When the Mo vacancy on Si-terminated C11b MoSi2(101) (bulk-truncated surface, most stable termination) is calculated with r2SCAN meta-GGA (remark: not checked against measurements; its lowest form is Si vacancy plus Si on Mo's site; a lower path may exist; may depend on the cell's size; may not be converged with the cell's size; uses lower magnetic states in which it wasn't relaxed; this ideal face wouldn't be stable in equilibrium; an unusually large prefactor, for which the harmonic approximation is untested), the ν0 across [010] from the Vineyard formula is 3500 THz.